Within BEEF-vdW, Na2PtTe2 (space group Cmc21, orthorhombic) (remark: doubtful: it includes the strain energy of another functional's geometry) is found to have a ΔH_f of -0.69 eV/atom.
Within GGA-PBEsol, Ag4CaGe2S8Sr (space group P222, orthorhombic) (remark: doubtful: the gap is so narrow that the bands may be inverted) is found to have a hole effective mass (harmonic mean over directions) of 0.361 mₑ.
a (100)-oriented CdMg2Se4Zn surface (space group I-42m, tetragonal) (14.8 Å film) was studied in HSE06 hybrid DFT, where its computed E_g (direct) equals 1.527 eV.
In_Nb in CuAu-type IrNb (1 in 16) was studied in r2SCAN+rVV10, where its substitution energy E_sub equals 0.93 eV.
Ir substituting for Co in NbCoAl5 (space group P4/mmm) (1 in 4) was studied in HSE06 hybrid DFT, where its density of states within about 0.4 eV of the Fermi energy equals 0.370 states/eV per atom.
SrPbPt2F12 (space group R-3m) was studied in HSE06 hybrid DFT, where its ΔH_f equals -2.18 eV/atom.
BeCd3S2Te2 (space group R3m) was studied in r2SCAN+D4 (remark: doubtful: it includes the strain energy of another functional's geometry), where its ΔH_f equals -0.66 eV/atom.
Within r2SCAN meta-GGA, a (110)-oriented In3Sr4Zn surface (space group P4/mmm, tetragonal) (5.6 Å film) (remark: doubtful) is found to have a density of states within about 0.2 eV of the Fermi energy of 0.664 states/eV per atom.
a (100)-oriented Al2GeMgN4 surface (space group I-42m, tetragonal) (9.0 Å film) was studied in r2SCAN meta-GGA, where its conduction band minimum below the vacuum level equals 5.83 eV.
Within r2SCAN meta-GGA, ordered Zr0.125Ti0.875N (space group Cmmm, orthorhombic) is found to have an a of 6.064 angstrom, a unit-cell parameter b of 8.562 angstrom and a lattice parameter c of 6.062 angstrom.
scheelite-type SrMoO4 (space group I41/a) was studied in DD-r2SCANH, where its computed largest energy gap near the Fermi level equals 6.884 eV and its computed energy separation between the highest filled and lowest empty states equals 6.884 eV.
Within GGA-PBEsol, a (100) thin film of Al2BP3 (about 7 Å thick (on the ordered crystal's own axes)) is found to have an E_vac − E_VBM of 5.56 eV.